- Ta2IrB2 (P4/mbm), (111) surface: r²SCAN specific surface energy 2.94 J/m²
- Ti3Cu3O (Fd-3m): r²SCAN theoretical density 6.68 g/cm³, E_hull (compound itself excluded from the hull) 5 meV atom⁻¹, energy of cohesion 5.00 eV/atom, N(E_F) 0.61 per eV per atom
- Ti₈C₃N₅ (011̄2) (R3̄m): r²SCAN specific surface energy 1.56 J/m²
- TlSc₂InTe₃Se (R3m): r²SCAN theoretical density 6.05 g/cm³, E_hull (compound itself excluded from the hull) 41 meV atom⁻¹, energy of cohesion 3.86 eV/atom, N(E_F) 0.02 per eV per atom
- NbTeS₄ (P1̄): vdW-DF3-opt2 theoretical density 4.16 g/cm³, E_hull (compound itself excluded from the hull) 56 meV atom⁻¹, N(E_F) 0.14 per eV per atom
- Na₃B₄C₄ (P6̄m2): a learned potential, on a structure that the potential relaxed and DFT didn't mean atomic volume of the structure optimised with a machine-learned potential and not with DFT 10.15 Å³ per atom, energy of formation ΔE_f from a machine-learned interatomic potential at the geometry optimized with that potential rather than DFT -0.040 eV/atom, ΔE_MLIP vs. competing phases (MLIP-relaxed, not DFT-relaxed) 100 meV atom⁻¹
- Ta3Ru2 (R-3m), spin-orbit: if heavy: Ziman's formula (on r2SCAN's electron-phonon coupling, with PBEsol's spin-orbit correction) r2SCAN phonon-limited temperature coefficient of resistivity α at 300 K with any correction for spin-orbit coupling 0.357 % per K
- CuHgCdInS₄ (101) (I4̄): r2SCAN+rVV10 (remark: may be polar) specific surface energy 0.68 J/m²
- titanium manganese cobalt germanide Ti₃Mn₄Co₅Ge₄ (R3m): r²SCAN theoretical density 8.14 g/cm³, E_hull (compound itself excluded from the hull) 125 meV atom⁻¹, energy of cohesion 4.45 eV/atom, N(E_F) 0.29 per eV per atom
- Cs3CuO3 (P21/c): r2SCAN+U bulk modulus B_0 31 GPa
- copper molybdenum oxide Cu₂MoO₄ (C2/c), temperature: 300: Boltzmann equation in PET-MAD, on a structure that the potential relaxed and DFT didn't proportion of lattice thermal conductivity due to interband phonon tunnelling at 300 K (Boltzmann transport, machine-learned interatomic potential) 10.44 %, four-phonon scattering fraction for heat-carrying phonons at 300 K (BTE, MLIP) 21.9 %, cutoff MFP giving half of the total lattice thermal conductivity at 300 K by the BTE with a machine-learned force field 8.1 nm, a-axis lattice thermal conductivity at 300 K (BTE, machine-learned potential) 5.29 W m-1 K-1, κ_ph,b (300 K, MLIP + BTE) 1.15 W m-1 K-1, lattice thermal conductivity along the c axis at 300 K (BTE, MLIP) 1.72 W m-1 K-1
- potassium ditelluride (Pbam): an independent-particle absorption spectrum (r2SCAN+rVV10, shifted to HSE06's gap) computed blueshift of the optical absorption onset from the electronic band gap 0.69 eV, optical birefringence at 589 nm 0.287, optical constant n at 589 nm 2.25